DFT results

We ran r2SCAN+rVV10 on a CuInP2S6-type monolayer of CuInP2Se6 at the transition state of uniform reversal with its dipole opposite to the polar form's (the polar form is taken with its dipole pointing up, in an applied vertical field D/ε0, positive upward, atoms held fixed) (remark: not checked against measurements) and found that its energy relative to its polar form at 2 V/nm is 130.26 meV per 10-atom cell.